According to r²SCAN+rVV10, Sn 5-mer on clean Ge(100) reconstructed p(2×2) with buckled dimers (minimum-energy piled-up or vertical arrangement) has a r_min(Sn-Sn) within the cluster of 2.87 Å, a nearest-neighbor distance to a surface Ge atom of 2.68 Å, a cluster charge by Bader (QTAIM) partitioning of 0.74 e, a total Hirshfeld spin moment of the cluster of 0.0 Bohr magnetons and a binding energy of the cluster to the surface, relative to the free cluster in the same frozen geometry (positive if bound) of 6.38 eV. At the r²SCAN+rVV10 level, a 3-atom Sn cluster on bare TiC(100) (lowest flat-lying form) shows a r_min(Sn-Sn) within the cluster of 2.98 Å, a nearest-neighbor distance to a surface C atom of 2.22 Å, a cluster charge by Bader (QTAIM) partitioning of 0.66 e, a total Hirshfeld spin moment of the cluster of 0.0 Bohr magnetons and a binding energy of the cluster to the surface, relative to the free cluster in the same frozen geometry (positive if bound) of 6.35 eV. According to r²SCAN+rVV10, the Sn_4 cluster on α-cristobalite SiO2(101) (2.4 OSiMe3/nm², 2.4 OH/nm²) (most stable isomer lying flat on the surface) has a r_min(Sn-Sn) within the cluster of 2.81 Å, a nearest-neighbor distance to a surface H atom of 3.16 Å, a cluster charge by Bader (QTAIM) partitioning of 0.08 e, a total Hirshfeld spin moment of the cluster of 0.0 Bohr magnetons and a binding energy of the cluster to the surface, relative to the free cluster in the same frozen geometry (positive if bound) of 0.43 eV.